Task: estimate the r2SCAN+rVV10 result for Ni(111) on CaSnO3(001) (orthorhombic perovskite structure).
Answer: spacing 1.19 Å

Q: What does r2SCAN+rVV10 give for Rh(111) on CoSi(110) (FeSi structure)?
A: The spacing is 1.63 Å.

Q: What does r2SCAN+rVV10 give for Sr-ended SrZrO<sub>3</sub>(101) (orthorhombic perovskite structure) covered by Re(0001)?
A: The spacing is 2.58 Å.

Task: estimate the r2SCAN+rVV10 result for HfO<sub>2</sub>(110) (polar orthorhombic hafnia structure) covered by Ti(0001).
Answer: spacing 1.52 Å

Task: estimate the r2SCAN+rVV10 result for CaO(110) (rock salt structure) covered by Au(001).
Answer: spacing 2.31 Å

Task: estimate the r2SCAN+rVV10 result for ZnWO<sub>4</sub>(010) (wolframite structure) covered by Os(0001).
Answer: spacing 2.03 Å

Q: What does r2SCAN+rVV10 give for Pt3Sn(111) on Al2O3(01−12) (corundum structure)?
A: The spacing is 2.16 Å.

Q: What does r2SCAN+rVV10 give for Ru(0001) on La2O3(0001) (A-type sesquioxide structure)?
A: The spacing is 1.77 Å.

Q: What does r2SCAN+rVV10 give for VC(110) (rock salt structure) covered by NiAl(110)?
A: The spacing is 1.78 Å.

Task: estimate the r2SCAN+rVV10 result for NbSi<sub>2</sub>(11−21) (C40 structure) covered by Ni(111).
Answer: spacing 1.78 Å

Q: What does r2SCAN+rVV10 give for B<sub>2</sub>O<sub>3</sub>(01−11) (trigonal boria structure) covered by Pt(111)?
A: The spacing is 2.68 Å.

Task: estimate the r2SCAN+rVV10 result for KCl(001) (rock salt structure) covered by Al(111).
Answer: spacing 2.98 Å